According to GW (G₀W₀@PBEsol), HgMg3S4 (space group P3m1) has a calculated min. direct gap of 2.042 eV.